PBEsol run on ordered Hf0.5Zr0.5O2 [Pc, monoclinic], point defect Zn(i), ordered alloy, at the energy minimum of the migration path (remark: a rival form or path lies close; not checked against measurements) finished: trace of the relaxation volume tensor for q = +2, EF at the VBM = 11.1 Å³, V_rel (q = +2, EF = CBM) = 15.6 Å³
HSE06 run on cubic diamond (C), point defect Cu(C), global-minimum configuration found for each charge state finished: trace of the relaxation volume tensor for q = -2, EF at the VBM = 9.7 Å³, V_rel (q = -2, EF = CBM) = 7.9 Å³, strain derivative of the defect formation energy, dE_f/dε, for biaxial tension in the (001) plane, q = -2, EF at the VBM = -499 meV/%, rate of change of the formation energy with uniaxial-stress tensile strain along [110], q = -2, Fermi energy at the valence band edge, lowest value over orientations = -290 meV/%, maximum strain derivative of the defect formation energy over orientations, uniaxial tension along [110], charge state -2, Fermi level at the VBM = -204 meV/%
HSE06 run on AlN, Si(Al)-Si(Al) pair, global-minimum configuration found for each charge state (remark: the pair may not be bound; not checked against measurements) finished: trace of the relaxation volume tensor for q = +2, EF at the VBM = -6.2 Å³, V_rel (q = +2, EF = CBM) = 7.8 Å³, strain derivative of the defect formation energy, dE_f/dε, for biaxial tension in the (001) plane, q = +2, EF at the VBM = 330 meV/%, rate of change of the formation energy with uniaxial-stress tensile strain along [100], q = +2, Fermi energy at the valence band edge, lowest value over orientations = 117 meV/%, maximum strain derivative of the defect formation energy over orientations, uniaxial tension along [100], charge state +2, Fermi level at the VBM = 118 meV/%
PBEsol run on rhombohedral perovskite AlLaO3, point defect N(i), most stable configuration on the diffusion path (remark: rough, as the host's stress is far from linear; a rival form or path lies close; not checked against measurements) finished: trace of the relaxation volume tensor for q = -1, EF at the VBM = 15.1 Å³, V_rel (q = -1, EF = CBM) = 16.3 Å³
DD-r2SCAN run on alpha-quartz SiO2 [P3221], F on O's site next to F on O's site, in its lowest form at each charge (remark: not checked against measurements) finished: Ω_rel at q = 0 = 9.2 Å³, rate of change of formation energy with (001) in-plane biaxial tensile strain at charge 0 = -26 meV/%, strain sensitivity of the defect formation energy under [100] uniaxial tensile stress, signed minimum over orientations (q = 0) = -56 meV/%, strain derivative of the defect formation energy for uniaxial stress along [100] (tensile strain positive), charge state 0, maximum over defect orientations = 15 meV/%
HSE06 run on alpha-Al2O3 [R-3c, rhombohedral], H(i)-H(i) pair, global-minimum configuration found for each charge state (remark: not checked against measurements) finished: Ω_rel at q = 0 = 4.7 Å³, rate of change of formation energy with (001) in-plane biaxial tensile strain at charge 0 = -147 meV/%, strain sensitivity of the defect formation energy under [100] uniaxial tensile stress, signed minimum over orientations (q = 0) = -56 meV/%, strain derivative of the defect formation energy for uniaxial stress along [100] (tensile strain positive), charge state 0, maximum over defect orientations = -46 meV/%
r2SCAN run on θ-CuAl2 [I4/mcm], W on Al's site (remark: not checked against measurements) finished: relaxation volume = -2.7 Å³, slope of the defect formation energy versus biaxial strain in the (001) plane (tensile positive) = 0 meV/%, dE_f/dε (uniaxial stress ∥ [100], tensile ε > 0) = 0 meV/%
DD-r2SCAN run on anatase O2Ti [I4_1/amd, tetragonal], point defect Mn(Ti), global-minimum configuration found for each charge state (remark: not checked against measurements) finished: Ω_rel at q = 0 = -4.0 Å³